Calculations on Sn(Zn)^{0} in tetragonal CZTS [I-4, No. 82] (32-atom supercell) with GGA-PBEsol yield a mean outward relaxation of the nearest neighbours around the defect of 0.281 angstrom and a maximum change in position of a host atom of 0.820 angstrom.
Calculations on V(Si)^{0} (next to 3 Ge and 1 Si) in rhombohedral ordered Ge0.25Si0.75 [R-3m, No. 166] (32-atom supercell) with GGA-PBE yield a mean outward relaxation of the nearest neighbours around the defect of -0.111 angstrom and a maximum change in position of a host atom of 0.255 angstrom.
Calculations on V(Mg)^{0} in orthorhombic ordered Mg0.5Zn0.5O [Pmc2_1, No. 26] (32-atom supercell) with r²SCAN yield a mean outward relaxation of the nearest neighbours around the defect of 0.268 angstrom and a maximum change in position of a host atom of 0.542 angstrom.
With GGA-PBE, we obtain for P(Mn)^{0} in hexagonal NiMnP [P-62m, No. 189] (27-atom supercell) a mean outward relaxation of the nearest neighbours around the defect of 0.031 angstrom and a maximum change in position of a host atom of 0.389 angstrom.
Calculations on V(O)^{0} (2-fold site) in orthorhombic gold(III) oxide [Fdd2, No. 43] (30-atom supercell) with r²SCAN yield a mean outward relaxation of the nearest neighbours around the defect of -0.176 angstrom and a maximum change in position of a host atom of 0.214 angstrom.
With GGA-PBEsol, we obtain for V(Sr)^{0} (site 2 of 2) in tetragonal Fe2CuSr3O6 [P4/mmm, No. 123] (48-atom supercell) a mean outward relaxation of the nearest neighbours around the defect of 0.104 angstrom and a maximum change in position of a host atom of 0.189 angstrom.
Calculations on V(N)^{0} in tetragonal ordered Hf0.5Zr0.5N [I4_1/amd, No. 141] (32-atom supercell) with GGA-PBE yield a mean outward relaxation of the nearest neighbours around the defect of 0.024 angstrom and a maximum change in position of a host atom of 0.044 angstrom.
With GGA-PBEsol, we obtain for V(O)^{0} in α-gallium oxide (40-atom supercell) a mean outward relaxation of the nearest neighbours around the defect of -0.086 angstrom and a maximum change in position of a host atom of 0.294 angstrom.
Calculations on Zr(Ti)^{0} (site 1 of 2) in orthorhombic ordered Zr0.25Ti0.75Si2 [Amm2, No. 38] (36-atom supercell) with r²SCAN yield a mean outward relaxation of the nearest neighbours around the defect of 0.054 angstrom and a maximum change in position of a host atom of 0.080 angstrom.
Calculations on Li(Pd)^{0} in cubic InPdLi2 [F-43m, No. 216] (32-atom supercell) with GGA-PBE yield a mean outward relaxation of the nearest neighbours around the defect of 0.037 angstrom and a maximum change in position of a host atom of 0.044 angstrom.
With GGA-PBE, we obtain for V(Sb)^{0} (site 3 of 4) in triclinic Ga5InAs2Sb4 [P1, No. 1] (24-atom supercell) a mean outward relaxation of the nearest neighbours around the defect of -0.154 angstrom and a maximum change in position of a host atom of 0.863 angstrom.
With PBE+D3(BJ), we obtain for V(W)^{0} in hexagonal ordered Mo0.5W0.5Se2 [P-6m2, No. 187] (24-atom supercell) a mean outward relaxation of the nearest neighbours around the defect of -0.037 angstrom and a maximum change in position of a host atom of 0.053 angstrom.
With GGA-PBEsol, we obtain for V(As)^{0} in trigonal Ca2AsCl [P3m1, No. 156] (36-atom supercell) a mean outward relaxation of the nearest neighbours around the defect of -0.025 angstrom and a maximum change in position of a host atom of 0.156 angstrom.
With GGA-PBE, we obtain for V(Sn)^{0} in trigonal ordered Ge0.5SiSn0.5C [P3m1, No. 156] (24-atom supercell) a mean outward relaxation of the nearest neighbours around the defect of 0.044 angstrom and a maximum change in position of a host atom of 0.513 angstrom.
Calculations on Te(Sb)^{0} in rhombohedral antimony telluride [R-3m, No. 166] (-1% biaxial strain in the (0001) plane, 35-atom supercell) with PBE+D3(BJ) yield a mean outward relaxation of the nearest neighbours around the defect of 0.038 angstrom and a maximum change in position of a host atom of 0.077 angstrom.
Calculations on a neutral Sn vacancy (site 1 of 3) in SnSiGe2 [Pm] (24-atom cell) with r²SCAN yield a mean outward relaxation of the nearest neighbours around the defect of -0.250 angstrom and a maximum change in position of a host atom of 0.482 angstrom.